DFT results

Within optB88-vdW on rev-vdW-DF2 geometries, an ordered monolayer of the thiol C2H6S (R-SH → RS* + ½ H2, R = ethyl) on bare Ir(111) surface (remark: this kind of calculation missed its lab check) is found to have a surface density that minimises the energy per adsorbed molecule (3.93, 4.49 and 5.24 compared) of 3.93 molecules/nm².
Within rev-vdW-DF2, an ordered monolayer of the thiol C4H10S (R-SH → RS* + H*, R = butyl, H* on a surface anion) on uncoated rutile-phase GeO₂(110) (remark: this kind of calculation missed its lab check; sensitive to the slab's thickness; at one density or more, not every molecule is bonded to the surface; at one density or more, protons moved, so the layer isn't quite the equation's product) is found to have a surface density that minimises the energy per adsorbed molecule (2.8, 3.74 and 4.2 compared) of 2.80 molecules/nm².